Calculated properties

When orthorhombic Sr₃Sn₂O₇(100) with an AlB2-type YSi₂(101̄0) overlayer is calculated with r2SCAN+rVV10 with HSE06 band edges (remark: this method failed a lab check: a barrier's change between two metals on one substrate), the barrier height Φ_Bn is -0.113 eV and the barrier height Φ_Bp is 4.24 eV. We ran r2SCAN with HSE06 band edges on TaN on AlGaSb2(001) (remark: this method failed a lab check: a barrier's change between two contacts on one III–V crystal; this method failed a lab check: a barrier's change between two nitrides or other such compounds on Si or Ge) and found that its barrier height Φ_Bn is 0.337 eV and its barrier height Φ_Bp is 0.511 eV. We ran r2SCAN with HSE06 band edges on a V contact on InP(110) (remark: this method failed a lab check: a barrier's change between two contacts on one III–V crystal; this method failed a lab check: a barrier's change between two nitrides or other such compounds on Si or Ge) and found that its barrier height Φ_Bn is 0.284 eV and its barrier height Φ_Bp is 1.05 eV. We ran r2SCAN+rVV10 with HSE06 band edges on monolayer WS2 on Pd(111) (remark: this method failed a lab check: a barrier's change between two contacts, against spectra) and found that its barrier height Φ_Bn is 1.05 eV and its barrier height Φ_Bp is 1.02 eV. When monoclinic MgWO₄(110) with an orthorhombic PtGe₂(110) overlayer is calculated with r2SCAN+rVV10 with HSE06 band edges (remark: this method failed a lab check: a barrier's change between two metals on one substrate), the barrier height Φ_Bn is 0.470 eV and the barrier height Φ_Bp is 4.34 eV. We ran r2SCAN+rVV10 with HSE06 band edges on hexagonal InGaO₃(0001) with a hexagonal TaB₂(101̄1) overlayer (remark: this method failed a lab check: a barrier's change between two metals on one substrate) and found that its barrier height Φ_Bn is -0.0646 eV and its barrier height Φ_Bp is 3.36 eV. We ran r2SCAN+rVV10 with HSE06 band edges on orthorhombic YAlO₃(001) with a rhombohedral Y₂C(101̄4) overlayer (remark: this method failed a lab check: a barrier's change between two metals on one substrate) and found that its barrier height Φ_Bn is 2.77 eV and its barrier height Φ_Bp is 4.59 eV. We ran r2SCAN+rVV10 with HSE06 band edges on the Ni(111)/thortveitite-type Y₂Si₂O₇(110) interface and found that its barrier height Φ_Bn is 2.63 eV.